{"compound": "tin lead selenide SnPb4Se5", "space_group": "R-3m", "system": "+1.2% [1-100] uniaxial strain", "method": "DFT-PBEsol", "E_strain [meV/atom]": 0.619, "uniaxial stress σ (positive in tension) [GPa]": 0.641}